Computed values

r²SCAN gives interstitial F at the asymmetric 52.2° grain boundary (3 -4 0)/(2 -11 10) (Σ75) in bcc Mo (site ranked 2 of 129 from the most stable by a learned potential, 0.67 solute atoms per nm²) a shortest F-Mo distance of 2.08 Å, a Bader charge of the F solute of -0.81 e and a Voronoi volume of the F solute of 14.3 Å³.